We ran r²SCAN+rVV10 on the reaction Si-O + H2O → Si-OH + H-O of one molecule with one Si-O bond in phosphorus-doped oxide (PSG) with 1 P per 8 Si (Si32P4O74 cell) (before reaction, molecule next to a 1.62 Å scissile bond chosen as representative, where the attacked silicon has 4 O ligands and the leaving oxygen binds 2 Si at 137° to the bond) (remark: the glass is a bond-switching model) and found that its distance between the attacked Si and the leaving O is 1.63 Å, its distance of the molecule's oxygen atom from the attacked silicon atom is 3.83 Å, its distance between the attacking molecule's oxygen and the transferring hydrogen is 0.97 Å and its O(leaving)–H(transferred) distance is 5.13 Å.

When Ti substituting for Rh at the Σ3 (112)[1-10] symmetric tilt grain boundary in RhAl with the CsCl structure (solute coverage of one atom per 0.87 nm²) is calculated with PBEsol (remark: not checked against measurements), the effect of solute on work of separation, per solute atom, Rice-Wang (positive = cohesion-enhancing, negative = embrittling), ground-state solute site on either fracture surface is -1.02 eV.

When a rhodium monosilicide(1 1 0) slab in No. 62 (outer planes as cut: Rh2/Si/Si/Rh2 at depths of 0.0/0.5/0.9/1.4 Å, axes: 5.6 × 3.1 × 6.4 Å) is calculated with RPBE//rev-vdW-DF2 (remark: not checked against measurements), the surface energy per unit area (at mid-range chemical potentials) is 1.82 J/m^2.

We ran HSE06 on a complex of fluorine at an interstitial site and a substitutional zinc dopant in diamond cubic elemental silicon (charge +1, spin 1, about Cs symmetry, nucleus: Si with 3 Si at 2.32 to 2.34 Å and 1 Zn at 2.42 Å, 4.2 Å from the atom with the most spin, mean of 2 alike) (remark: the ground state is unsure; not fully relaxed; sensitive to the k-mesh; the isotropic part lacks core polarization) and found that its weakest principal silicon-29 hyperfine coupling is -4.60 MHz, its intermediate-magnitude principal value of the ²⁹Si hyperfine tensor is -5.70 MHz and its ²⁹Si principal hyperfine coupling constant of largest magnitude is -54.1 MHz.

When a top Hf atom (originally bonded to 5 O) carrying 2 HCOO (the surface has 2 H on its O atoms) on a-HfO2 surface, no adsorbates (surface area of 1.19 nm² per cell) is calculated with r²SCAN+rVV10 (remark: a state may be metastable; one patch of a glass that a learned potential made), the Hf Bader charge is 2.75 e, the total net charge on the ligands (Bader) is -1.49 e, the outward relaxation of the Hf atom is 0.29 Å, the length of the shortest bond between Hf and a surface atom is 1.94 Å and the number of surface atoms still bonded to the Hf atom is 5.

We ran r²SCAN on a Ga atom (bonded to 4 O; 2.38 Å from the defect) at interstitial H (charge -1; as a hydroxyl; nearest metals Ga at 2.4 Å, In at 2.5 Å, Zn at 2.7 Å, In at 2.9 Å and In at 3.0 Å) in low-density a-InGaZnO4 (ρ = 4.75 g/cm³) (remark: not checked against measurements; a learned potential made the glass; metals trap two of the electrons, and in HSE06 such forms are almost never as stable as charge +1; without the cell's charged background, about 0.2 eV higher per unit of positive charge; with the core hole its sign may differ) and found that its initial-state gallium 1s core-electron binding energy minus its mean value in the film without defects is 0.05 eV and its initial-state ΔBE(Ga 1s) vs. the same atom without the defect is 0.34 eV.

When sulfur substituted for molybdenum at the (103)[010] symmetrical tilt grain boundary in C11b-structured MoSi2 (most stable solute configuration, Γ = 1/0.99 atoms/nm²) is calculated with r²SCAN, the nearest Si neighbour distance from the S solute is 2.20 Å, the nearest Mo neighbour distance from the S solute is 2.54 Å, the S solute charge from Bader analysis is -1.53 e and the Voronoi volume of the S solute is 14.1 Å^3.

We ran LDA on polar orthorhombic Hf0.5Zr0.5O2 with Ce substituting for 6.25% of the cations ((001) film biaxially strained by -2%, one Hf15Zr15Ce2O64 SQS, P reversal in 32 f.u., lowest path found, path unconstrained) (remark: not checked against measurements) and found that its ferroelectric switching energy barrier is 35.5 meV per formula unit.

When an O atom (of a hydroxyl; neighbours Zn at 2.13 Å (which has 4 O), In at 2.17 Å (5 O), In at 2.39 Å (5 O); H at 1.018 Å; 1.02 Å from the defect) at interstitial H (charge +1; as a hydroxyl; nearest metals In at 2.5 Å, Zn at 2.5 Å, In at 2.7 Å, In at 2.7 Å and Zn at 2.7 Å) in amorphous In-Ga-Zn-O (In:Ga:Zn = 1:1:2) is calculated with r²SCAN (remark: such values missed their lab check; a learned potential made the glass), the ¹⁷O quadrupolar coupling constant C_Q is -2.66 MHz and the electric-field-gradient (EFG) asymmetry η is 0.26.

When the reaction In(C2H5)* + F* + C2H6(g) → In(C2H5)2* + HF(g) at a top In atom (originally bonded to 3 O and 3 F) on fluorinated (111)-oriented slab of bixbyite In2O3 with 3.4 × 10¹⁴ fluorine atoms per cm² (surface area of 1.78 nm² per cell) is calculated with RPBE//r²SCAN+rVV10 (remark: not checked against measurements; a state may be metastable), the reaction energy of the ligand's uptake is 2.19 eV.

We ran transition-state theory with Eckart tunneling on r²SCAN-D4//ωB97X-D3(BJ) on the gas-phase reaction HCl + cyclo[OSiH2OSiH2OSiH2] → HOSiH2OSiH2OSiH2Cl (second reactant: a molecular model of a siloxane ring of three Si; surface modeled: silica) (remark: not checked against measurements; part of the path wasn't followed, so the barrier may be higher) and found that its log₁₀ of the rate coefficient in cm³ molecule⁻¹ s⁻¹ at 100 °C in the high-pressure limit is -23.7, its log₁₀ of the rate coefficient in cm³ molecule⁻¹ s⁻¹ at 200 °C in the high-pressure limit is -21.3, its log₁₀ of the rate coefficient in cm³ molecule⁻¹ s⁻¹ at 300 °C in the high-pressure limit is -19.7 and its log₁₀ of the rate coefficient in cm³ molecule⁻¹ s⁻¹ at 400 °C in the high-pressure limit is -18.6.

We ran HSE06 on r²SCAN+rVV10 geometries on a 3-layer stack of WSe2 in AbA BcB AbA stacking (sites lettered from the bottom, anions in capitals, in an applied vertical field D/ε0, positive upward, atoms held fixed, steps are vacuum above minus below, without the applied field's own drop) (remark: not checked against measurements) and found that its electrostatic potential step at D/ε0 = -2 V/nm is -3300.8 mV, its electrostatic potential step at D/ε0 = 0 V/nm is 0.0 mV and its electrostatic potential step at D/ε0 = 2 V/nm is 3300.9 mV.

When vacancies created by randomly removing Ta atoms in tantalum monocarbide in No. 225 (Ta-site fraction 6%, overall site fraction 2.9/100) is calculated with PBEsol, the shortest Ta–Ta distance is 2.99 Å, the shortest Ta–C distance is 2.09 Å and the shortest C–C distance is 3.03 Å.

When a single In dopant replacing a host atom 4.6 Å under the Ru(10-10) surface is calculated with r²SCAN+rVV10 on rescaled rev-vdW-DF2 geometries (remark: the same calculation in rev-vdW-DF2 missed its lab check on pure metals), the ΔE_sub (In from InH3(g) − 3/2 H2(g), Ru to Ru(s)) is -1.07 eV.

We ran optB88-vdW//r²SCAN+rVV10 on the reaction O-H* + SiMe3(NHSiMe3) → O-SiMe3* + SiMe3(NH2) (SiMe3(NHSiMe3) = hexamethyldisilazane) on methylated amorphous SiO2 (a model of SiOCH), with 2.8 Si-CH3 and 1.4 OH per nm² (1.45 nm² cell) (remark: not checked against measurements; one patch of a glass that a learned potential made; the slab may have a lower form) and found that its ΔE_rxn (separated reactants → adsorbed products) is -1.51 eV, its ΔE_rxn (separated reactants → separated products) is -0.92 eV and its ΔE_des (gaseous product) is 0.60 eV.

We ran harmonic transition-state theory on r²SCAN+rVV10//rev-vdW-DF2 on the reaction Ir(acac)(CO)2* → Ir(acac)(CO)* + CO* on Ir(111) precovered with 5.0 O per nm² (1.61 nm² cell, acac: acetylacetonate) (remark: the same calculation in rev-vdW-DF2 missed its lab check on clean surfaces' barriers; may be too fast, as any rise to the separated fragments isn't counted) and found that its base-10 logarithm of the forward reaction rate constant in s⁻¹ at 200 °C is 6.8, its base-10 logarithm of the forward reaction rate constant in s⁻¹ at 300 °C is 7.8, its base-10 logarithm of the forward reaction rate constant in s⁻¹ at 400 °C is 8.6 and its log10 of the probability of reaction per impinging gas molecule at 300 °C, provided the layer does not block it is 0.0.

When a surface S atom (bonded to H and Zn, and to Si of the adsorbate; 0.1 Å below the adsorbate-free surface's top heavy atom) beside the adsorbed product of the step S-H* + SiMe3(NMe2) → S-SiMe3* + HNMe2 on zinc-blende ZnS(110), with one H2S for each top Zn, a third of them split into SH and H (coverage 0.82 × 10¹⁴ cm⁻²) is calculated with r²SCAN ΔSCF on r²SCAN+rVV10 geometries (remark: its lab check passed, but had no case like this; the surface is metastable, as it has a lower form; the product may have lower forms), the S 2p3/2 XPS peak position on a binding-energy scale zeroed at the adsorbate-free surface's vacuum level and calibrated with one measured line is 168.02 eV, the S 2p3/2 CLS relative to the substrate component is 1.65 eV, the S 2p3/2 core-level shift excluding final-state screening, relative to the same line of the substrate is 0.86 eV and the final-state contribution to the S 2p3/2 core-level shift relative to the substrate peak is 0.79 eV.

We ran rev-vdW-DF2 on CuO(acac)* dissociation to Cu(acac)* + O* on the (111) surface of copper (acac: acetylacetonate) (remark: this method puts whole depositions too far uphill) and found that its surface reaction energy ΔE, each adsorbate in its own cell is 0.19 eV.

We ran LAK on r²SCAN geometries on an O atom (bonded to 4 Ga; 2.50 Å from the defect) at interstitial H (charge +1; as a hydroxyl; nearest metals Ga at 2.4 Å, Ga at 2.6 Å, In at 2.6 Å, Ga at 2.8 Å and Ga at 2.9 Å) in amorphous In-Ga-Zn oxide (In:Ga:Zn = 1:4:1) (remark: such values missed their lab check; a learned potential made the glass; includes a lasting rearrangement of the glass; the sign means little, as η is near 1) and found that its ¹⁷O quadrupolar coupling constant C_Q is -3.32 MHz.

When a shorted capacitor of wurtzite Al0.67Sc0.33N (0001) between Ti-ended TiN(111) electrodes (8 cation planes thick, ordered alloy with zigzag chains of the rarer cation, rock-salt TiN strained to fit the film, abrupt single-domain model, with 2/3 N added for each outermost cation at its top interface, polarized toward the top interface, planes counted from the interface that the polarization points away from) is calculated with r²SCAN+rVV10 (remark: not checked against measurements; the electrode is strained by up to 5.6%), the polar cation–anion off-centring along the film normal in cation layer 1 is 0.63 Å, the polar cation–anion off-centring along the film normal in cation layer 2 is 0.52 Å, the polar cation–anion off-centring along the film normal in cation layer 3 is 0.53 Å, the polar cation–anion off-centring along the film normal in cation layer 4 is 0.54 Å, the polar cation–anion off-centring along the film normal in cation layer 5 is 0.53 Å and the polar cation–anion off-centring along the film normal in cation layer 6 is 0.53 Å.

We ran RPBE//rev-vdW-DF2 on H atom transfer from adsorbed CH3CCHCCH3 to the Al-terminated RuAl(100) surface, leaving CH3CCHCCH2* and found that its forward activation barrier from the adsorbed reactant is 1.27 eV.

When the gas-phase DEA reaction InCl3(AsH3) + e⁻ → InCl2(AsH3)⁻ + Cl is calculated with PBE0-D3(BJ)//ωB97X-D3(BJ) (remark: not checked against measurements), the thermochemical threshold at 0 K is 0.80 eV.

We ran PBEsol + Boltzmann transport on CuAuSn in I4/mmm (remark: the same calculation in r2SCAN missed its lab check) and found that its a-axis phonon-limited resistivity at 673 K is 20.0 uOhm cm, its ρph along the c axis at 673 K is 34.0 uOhm cm and its orientationally averaged phonon-limited resistivity at 673 K is 23.2 uOhm cm.

We ran r²SCAN+rVV10 on Br on S's site in 2H-MoS2 in P63/mmc and found that its Bader charge of the Br atom in charge state +1 is -0.33 e, its Bader charge of the Br atom in charge state 0 is -0.39 e and its Bader charge of the Br atom in charge state -1 is -0.45 e.